DFT results

Calculations on Si3As4 in C2/m with r2SCAN meta-GGA yield a volumetric mass density of 3.53 g/cm3, a decomposition energy (negative if stable) of 39 meV atom⁻¹ and an energy of cohesion of 3.72 eV atom⁻¹. With r2SCAN+U, we obtain for La3CuO6 in P2/m, No. 10 a volumetric mass density of 6.43 g/cm3 and a decomposition energy (negative if stable) of 8 meV atom⁻¹. Calculations on K2HgZn2GeTe6 in C2/c with r2SCAN+rVV10 yield a G-modulus of 9 GPa and a tensile modulus of 24 GPa. Calculations on Pb6TeO6F6 in R-3, No. 148 with r2SCAN meta-GGA yield a formation enthalpy of -1.82 eV atom⁻¹.